Calculated properties

According to r2SCAN+rVV10, UHgKCl$_{6}$ in P-31c has a net moment of 0.00 μB/atom.